Computed values

r²SCAN+rVV10 gives the (1 1 -2) sodium trithiocarbonate surface in No. 15 a surface formation energy of 0.31 J/m².
r²SCAN predicts that the (1 0 0) TiLi2K2O4 surface in No. 14 has a surface formation energy of 0.31 J/m².
r²SCAN gives the (1 0 -1) Sc6GeC2Se3 surface in No. 12 a NH3 adsorption energy ΔE_ads in the molecular state from r2SCAN of -1.06 eV.
r²SCAN predicts that the (1 0 1) SnMgAgKO4 surface in No. 14 has a VBM depth below vacuum of 4.37 eV.
r²SCAN predicts that Ru6Dy2Ca3NaSi6 in No. 99 has a mass density of 5.71 g/cc, a decomposition energy (negative if stable) of 17 meV per atom and a density of states at the Fermi level of 0.41 per eV per atom.
r²SCAN+rVV10 gives ordered K0.5Li0.5Sn in No. 142 a magnetic moment per atom of 0.00 Bohr magnetons per atom.
r²SCAN gives InAuTe2 in No. 115 a modulus of elasticity in shear of 15 GPa and a Young's modulus E of 42 GPa.
r²SCAN+rVV10 gives NiGaF7 in Pmma a calculated Eg of 0.56 eV.
r²SCAN gives InSc3S6 in No. 146 a heat of formation of -1.79 eV/atom.
r²SCAN gives the (110) surface of MgAl4SiAs6 in I-42d a VBM depth below vacuum of 5.48 eV.
r²SCAN+rVV10 predicts that Zn2HgTe3 in No. 44 has a volume per atom of 30.1 Å3/atom.
r²SCAN+rVV10 gives ordered YMg0.5Cd1.5AsSe2 in No. 8 a heat of formation of -1.18 eV/atom.